DFT results

DFT-PBEsol predicts that Al₃GaPSb₃ (space group Cm) has a calculated direct gap E_g,dir of 0.402 eV.

TASK predicts that AcCsSeTe (space group R3m) has a calculated direct gap E_g,dir of 3.743 eV.

HISS predicts that indium aluminum nitride (InAl₃N₄) (space group Pmm2) has a calculated direct gap E_g,dir of 4.090 eV.

Experiment gives CaIn2O4 (Pnma) a band gap of 3.2 eV (powder, approximate, RuO2-loaded photocatalyst). DFT (LDA) gives calcium indium oxide (CaIn₂O₄) (space group Fd-3m) a calculated direct gap E_g,dir of 2.001 eV.

DFT-HSE06 gives AlAs₃GaIn₂P (space group Cm) a calculated direct gap E_g,dir of 1.287 eV.

DFT-HSE06 gives Ge₃Si₅ (space group R3m) (lattice fixed to that of Sn₃Si₅) a calculated direct gap E_g,dir of 0.809 eV.

DFT (LDA) gives AsCa₂ClI₂Mg (space group Pm) a calculated direct gap E_g,dir of 0.950 eV.

DD-PBE0+SOC predicts that BeHgP₄Si₂ (space group I-4) has a calculated direct gap E_g,dir of 1.959 eV.

HSE06+D3 gives BrFIIn (space group R3m) a calculated direct gap E_g,dir of 1.697 eV.

DFT-HSE06 gives Li₄PRb₂Sb (space group Pmm2) (lattice fixed to that of Cs₂Li₄PSb) a calculated direct gap E_g,dir of 0.874 eV.

HSE06+D3(BJ) gives BiSSb₃Te₅ (space group Pm) ([001] axis strained uniaxially by -1.2%) a calculated direct gap E_g,dir of 0.451 eV.

DFT-r2SCAN gives CsH₂RbS₂ (space group Pm) a calculated direct gap E_g,dir of 3.599 eV.

DFT-HSE06 predicts that AlSiTe (space group R-3m) (sheared by +4.5% between the [1-100] and [0001] axes) has a calculated direct gap E_g,dir of 1.922 eV.

DD-r2SCANH gives Li2ZnSiS4 (space group I-4) a calculated direct gap E_g,dir of 5.298 eV.

DFT-HSE06 predicts that GeSi₇ (space group I-42m) (+3% biaxial strain in (001), no Poisson relaxation) has a calculated direct gap E_g,dir of 1.079 eV.

rev-vdW-DF2 gives AlClS (space group P3m1) a calculated direct gap E_g,dir of 3.682 eV.